First-principles data

Cu5Si (R32)
functional: mBEEF
volume: 11 Å³ per atom